Computed values

At the ωB97M-V/SMD//B3LYP-D4 with 12 explicit outer waters level, the aqueous species Au(C2H3O2)2(H2O)2⁺ (square planar, singlet, ligand bound by 2 carboxyl O; ligand, in any protonation state: acetate) shows a combined IAO charge of all outer-sphere H2O molecules of 0.28 e.

According to HSE06+D3(BJ), a near-interfacial O_i defect in the a-HfO2/single-layer WS2 heterostructure (0.1 Å into the monolayer WS2 from interface 1, bonded to 1 S at charge 0, bonded to 1 H + 1 Hf at charge -2) (remark: one site in one model; the defect moves or rebonds away from this site; this method missed its lab check) has an effective correlation energy U for defect charge q = -1 of -1.64 eV.

At the r2SCAN level, an O atom (bonded to 2 In and 1 Zn; to 3 In and 1 Zn without the defect; 2.23 Å from the defect) at an O vacancy (charge +2; the missing O was bonded to 3 In; nearest metals In at 2.4 Å, In at 2.5 Å, In at 3.0 Å, Zn at 3.1 Å and In at 3.2 Å) in In-Ga-Zn oxide (amorphous, 3:1:1 metal atomic ratio) (remark: such values missed their lab check; a learned potential made the glass) shows a ¹⁷O C_Q of 3.07 MHz and an asymmetry η_Q of the quadrupole coupling tensor of 0.89.

According to r2SCAN, iron on the tungsten site in ditungsten nitride (W2N) (I41/amd) (remark: not checked against measurements; the host's order may not be its lowest; the ideal crystal is unstable in this method) has a defect formation energy of dissolved Fe, chemical potentials fixed by bulk Fe and bulk W of -0.18 eV.

According to r2SCAN, the bromine interstitial in OsAl (Pm-3m) (Br at its preferred site, with 2 Al and 4 Os in its coordination shell) (remark: rough, from a coarse k-mesh) has a relaxation volume ΔV_rel of 27.5 Å³.

According to HSE06 ΔSCF on r2SCAN+rVV10 geometries, a Cl atom (bonded to In of the surface) of reacted SiHCl3 (split into Cl2HSi (on P) and Cl (on In)) on pristine InP(110) (adsorbate coverage of 0.68 per nm²) (remark: its lab check passed, but had no case like this; other products may be lower) has a Cl 2p3/2 BE (vs. E_vac of the adsorbate-free surface, one-point calibration to experiment) of 202.56 eV.

According to r2SCAN+rVV10, a shorted capacitor of polar (Pca21) Hf0.5Zr0.5O2 (111) between Ir(111) electrodes (6 cation planes thick, ordered alloy, fcc Ir strained to fit the film, abrupt single-domain model, polarization counted from cubic fluorite, with 1/2 O removed and 1/2 N added for each outermost cation at its top interface, polarized away from the top interface, at the interface that the polarization points toward) (remark: not checked against measurements) has an interfacial separation (outermost film cations to first electrode plane) of 2.76 Å, an electrode rumpling (first atomic layer) of 0.17 Å, a σ_Bader (electrode half next to the interface) of -1.34 e/nm², an average Bader charge of the film's outermost O atoms of -1.24 e and a maximum protrusion of film oxygen beyond the film's outermost cations of 0.77 Å.

At the PBEsol ΔSCF on r2SCAN geometries level, a Ti atom (bonded to 5 N at 2.03 to 2.12 Å; 2.2 Å from the defect's centre; 2.1 Å into the electrode from the electrode's other outer plane) at an N vacancy (4.2 Å into the electrode from the electrode's outer plane) in a stack of a-HfO2 between two TiN(001) contacts (remark: atoms' shifts narrowly missed their lab check; one small model of the interface; the stack has a lower, rebuilt form) shows a Ti 2p chemical shift relative to the same atom in the absence of the defect of -0.27 eV, an initial-state part of the defect-induced Ti 2p BE shift (same atom, with vs. without the defect) of -0.31 eV and a Ti 2p chemical shift due to final-state effects, relative to the same atom in the defect-free system of 0.04 eV.

According to LAK on r2SCAN geometries, wz-CdS (P6_3mc) with 2.78% I substitution on the S sublattice, 5.5×10²⁰ cm⁻³ (periodically arranged neutral impurities, cell dimensions from r2SCAN+rVV10 for the undoped crystal, no spin-orbit interaction) (remark: the same calculation in HSE06 missed its lab check) has a Burstein–Moss shift of the undoped host at the same electron concentration in the rigid-band approximation of 1.026 eV, a m*_opt (undoped host, rigid bands, same electron concentration) of 0.382 mₑ and an unscreened plasma frequency ħω_p (rigid-band model of the undoped host, same electron density) of 1.41 eV.

According to r2SCAN, an isolated Ni atom dissolved in borosilicate glass (B/Si = 4/15) (in charge state +1, mean value across supercells) (remark: the glass is a bond-switching model) has a q_Bader(Ni) at the starting point of migration of 0.76 e, a net spin moment at the start of migration of 1 μ_B, a nearest-neighbor distance of Ni in the initial state of migration of 2.03 Å and a network deformation energy of the glass in the initial configuration of the diffusion hop of 0.59 eV.

According to LDA, the polar o-phase of ZrO2 (Pca2₁) (+3% biaxially strained (011) film, homogeneous polarization reversal, O ions traversing the metal planes, Pbcm path) (remark: the same calculation in r2SCAN+rVV10 missed its lab check; real films switch at far lower fields) has an ideal coercive field from the steepest point of the switching energy profile, forward of 13.5 MV/cm and an intrinsic E_c from the steepest slope of the path (backward) of 13.5 MV/cm.

According to r2SCAN, ZrN (Fm-3m) (in tension along [110], other stresses relaxed) (remark: past the first instability in r2SCAN) has a volume strain ε_V in tension at ε = 37.5% of 21.8 %, a volume strain ε_V in tension at ε = 40% of 24.0 %, a volume strain ε_V in tension at ε = 42.5% of 26.2 % and a volume strain ε_V in tension at ε = 45% of 28.5 %.

According to rev-vdW-DF2, an adlayer of dmap on Al/Cu-terminated θ-CuAl2(101) (1.88 nm² cell, dmap: 1-dimethylamino-2-propoxide) has a work function at a coverage of 2.1 per nm² of 2.10 eV, an adsorbate Bader charge, averaged over the adlayer, at 2.1 adsorbates/nm² of -1.07 e, a work function at a coverage of 2.7 per nm² of 2.48 eV, an adsorbate Bader charge, averaged over the adlayer, at 2.7 adsorbates/nm² of -0.98 e, a work function at a coverage of 4.3 per nm² of 3.33 eV and an adsorbate Bader charge, averaged over the adlayer, at 4.3 adsorbates/nm² of -0.86 e.

At the DD-r2SCAN level, Y on Zr's site next to interstitial H in HfZrO4 (Pc) (net spin 1 μB at charge -1 and 0 μB at charge -2, in a metastable form at charge -1) (remark: one charge is never the lowest (negative U); such values missed their lab check) shows a free-to-bound emission linewidth at 0 K (electron capture in charge state -1) of 0.64 eV.

At the HSE06 on r2SCAN+rVV10 geometries level, antipolar orthorhombic (Pbca) Hf0.5Zr0.5O2 with uncompensated vacancies on 1.56% of the O sites (clamped to the polar phase's (001) plane at 0% biaxial strain, in its own lowest orientation, one quasi-random Hf16Zr16O63 cell) (remark: not checked against measurements) shows a ΔE relative to the polar Pca2_1 film of -11.1 meV per formula unit.

At the HSE06 level, rhenium on the cadmium site in sphalerite-type cadmium telluride (net magnetization 4 μB (q = +1), 5 μB (q = 0), metastable geometry for q = +1) shows a mass-weighted lattice relaxation ΔQ between the +1 and 0 charge states of 6.90 amu^½ Å and a largest atomic displacement between the +1 and 0 charge states of 0.19 Å.

At the r2SCAN+rVV10//rev-vdW-DF2 level, SiHI3* on Si-precovered Ni-terminated δ-Ni2Si(100) (cell axes ordered b < a < c, 15.3 Si per nm²) (in-plane cell area 1.05 nm²) (remark: the same calculation in rev-vdW-DF2 missed its lab check on clean surfaces) shows an adsorption energy, with more negative values meaning stronger binding of -0.74 eV.

At the r2SCAN level, Rh(111)/Ru(0001) (coherent interface, interfacial solute: Mg) (0.75 nm² of interface per solute atom, supercell with 1:1 surface cells, rotation angle 0°, in-plane strains in Ru of -0.6% and -0.6%) (remark: not checked against measurements; an idealized interface, with no sites tried inside the Ru; the host has moments that may be an artifact; the conductor would break within itself first) shows a ΔE_seg (free surface) for a solute moving from a bulk Rh substitutional site onto the Rh fracture surface, negative if bound of -0.65 eV.

According to LAK on r2SCAN geometries, an O atom (bonded to 1 Ga and 4 Zn; to 4 Zn without the defect; 3.32 Å from the defect) at an O vacancy (charge 0; the missing O was bonded to 4 Zn; nearest metals Zn at 1.5 Å, Zn at 1.6 Å, Zn at 1.9 Å, Zn at 2.2 Å and Zn at 3.1 Å) in amorphous Ga-Zn oxide (Ga:Zn = 1:2) (remark: such values missed their lab check; a learned potential made the glass; the sign means little, as η is near 1) has a ¹⁷O C_Q of -1.17 MHz.

According to RPBE on rescaled PBEsol geometries, the Sb impurity on the (111) surface of copper (Cu) (Fm-3m) (non-reconstructed (557) slab, (100)-type close-packed steps, terraces 12.4 Å across, Sb line density 1/(7.6 Å) along the step, vs. Sb substituted for an outermost-layer Cu atom at mid-terrace) (remark: not checked against measurements) has a site energy E_site of an impurity substituting for a host Cu atom in the step-edge row of -0.37 eV, a site energy for substitution of a top-layer Cu atom at the foot of the step of 0.38 eV, an energy of the adatom site at the step, with the extra Cu atom at its bulk chemical potential of -0.21 eV and a terrace adatom site energy E_site (bulk reference for the extra host Cu atom) of 0.48 eV.

At the PBEsol ΔSCF on r2SCAN+rVV10 geometries level, a C atom (in C2H5S; bonded to 2 H, C and S) of reacted EtSH (split into C2H5S (on Al) and H (on O)) on clean amorphous Al2O3 surface (adsorbate coverage of 0.90 per nm²) (remark: not checked against measurements; one small patch, and a learned potential made the glass; other products may be lower) shows a C 1s core-level shift vs. C bonded to 2 H, C and S in gas-phase EtSH of -1.25 eV.

According to rev-vdW-DF2, NO adsorbed on Ir(111) precovered with 2.9 CH2CHCH2 per nm² (1.03 nm² cell) has a smallest bond length between N of the adsorbate and Ir of the surface of 2.05 Å and a N–O bond distance in the adsorbate of 1.24 Å.

According to r2SCAN, an In atom (bonded to 5 O; 3.93 Å from the defect) at an O vacancy (charge 0; the missing O was bonded to 3 In and 1 Ga; nearest metals Ga at 1.6 Å, In at 2.0 Å, In at 2.6 Å, In at 2.6 Å and In at 3.6 Å) in In-Ga-Zn oxide (amorphous, 3:2:1 metal atomic ratio) (remark: such values missed their lab check, which had only other elements; a learned potential made the glass) has a ¹¹⁵In NMR quadrupolar coupling parameter C_Q of -275 MHz and an asymmetry η_Q of the quadrupole coupling tensor of 0.58.

At the r2SCAN + transition-state theory with a kT/h prefactor level, a normal Si–Si bond in the vicinity of the Si0.75Ge0.25(001)/SiO2 interface (Si0.75Ge0.25 at the in-plane lattice constant of Si) (1.6 Å into the Si0.75Ge0.25 from interface 1, total charge 0, reaction: Si-Si + H2S → Si-SH + H-Si) (remark: one path at one site in one model; an end point may not be fully relaxed; more than one step, with one saddle converged; the products have a lower arrangement; not checked against measurements) shows a base-10 logarithm of the reverse rate constant (s⁻¹) including zero-point energy at 125 °C of 0.7 and a base-10 logarithm of the reverse rate constant (s⁻¹) including zero-point energy at 400 °C of 5.9.

At the DLPNO-CCSD(T)/CBS//B3LYP-D4 plus ωB97M-V/SMD solvation level, the conversion of SiF3(Si(GeH3)3) and H2O into SiF3(OH) and SiH(GeH3)3 in water (pure water as a continuum only, non-dissociated solutes at 1 mol/L) (remark: checked against only a few measurements) shows a ΔG_rxn at 25 °C of -103.8 kJ mol⁻¹.

At the r2SCAN + transition-state theory level, H_i in a-In-Ga-Zn-O (In:Ga:Zn = 2:3:1) (174-atom supercell, sample 6) (remark: a learned potential made the glass; the activation energy is too high, to judge by measurements) shows a log10 of the Arrhenius prefactor of the diffusivity in cm²/s for charge +1 between 100 and 400 °C of -1.7.

According to RPBE on r2SCAN geometries, cadmium on the titanium site in titanium silicon carbide (Ti3SiC2) (P63/mmc) (lowest-energy inequivalent site) (remark: not checked against measurements) has a defect formation energy of dissolved Cd, chemical potentials fixed by bulk Cd and bulk Ti of 4.46 eV.

At the rev-vdW-DF2 level, SiH3 adsorbed on Ru/Si-terminated CsCl-type RuSi(110) precovered with 8.2 Si per nm² (0.97 nm² cell) (remark: a pose with a barely broken bond is lower; an adsorbed state may be short-lived) shows a Bader net charge Q_ads of 0.13 e, a work function shift upon adsorption of -0.07 eV and a largest harmonic frequency of the adsorbed species of 2152 cm⁻¹.

According to r2SCAN on HSE06 geometries, Al on Mg's site next to N on O's site in MgO (Fm-3m) (charge +1, spin 1/2, about C2v symmetry, nucleus: O with 1 Al at 1.99 Å and 5 Mg at 2.10 to 2.24 Å, 2.81 Å from the atom with the most spin, mean of 4 alike) has a ¹⁷O quadrupolar coupling constant C_Q of -1.58 MHz and a site spin magnetisation (Voronoi-cell integration) of 0.014 electrons.

At the TASK on r2SCAN geometries level, phosphorus-doped ZnTe (F-43m) with a dopant concentration of 2.8×10²⁰ atoms/cm³ (1.56% of the tellurium replaced) (periodically arranged neutral impurities, cell dimensions from r2SCAN+rVV10 for the undoped crystal, no spin-orbit interaction) (remark: not checked against measurements) shows a depth of E_F below the valence-band edge for rigid undoped-host bands with the same hole count of 0.104 eV and an electronic density of states at E_F from the undoped band structure, held rigid with the same number of valence band holes of 4.1e+21 per eV per cm³.

At the r2SCAN+rVV10 level, the removal of one surface atom as CF4(g) on initially bare 4H-SiC(11-20) slab + 11.2 F nm⁻² (surface area of 1.07 nm² per cell) (remark: not checked against measurements; a rebuilt layer, which a real surface needn't reach; an upper bound) shows a lowest removal energy found among the sites, with any ligands supplied by the surface of 9.86 eV.

At the HSE06 level, a gallium-on-phosphorus antisite defect in zinc-blende gallium phosphide (total spin moment of 3 μB in the +1 charge state and 2 μB in the 0 charge state) (remark: the spin is unsure) shows a (+/0) donor level above the valence band of 0.45 eV and a donor ionization energy (+/0) of 1.80 eV.